Simulation summary

Calculations on geikielite (TiMgO3) (#148) (temperature: 600) with Boltzmann equation in PET-MAD, on a structure that the potential relaxed and DFT didn't yield a wave-like tunneling fraction of κ_L at 600 K from the Boltzmann transport equation with a machine learning potential of 16 %, a four-phonon scattering rate normalized to the total rate for heat-carrying phonons at 600 K (BTE with MLP force constants) of 7 % and a cutoff MFP giving half of the total lattice thermal conductivity at 600 K by the BTE with a machine-learned force field of 12.8 nm.